Simulation summary

At the HSE06 level, tetragonal RuFeCaGe2 (space group I-4m2) shows a lowest zone-center optical phonon frequency (negative if imaginary) of 125.8 1/cm.

At the LDA level, rhombohedral CSbO3 (space group R-3m) shows a lowest zone-center optical phonon frequency (negative if imaginary) of -108.0 1/cm.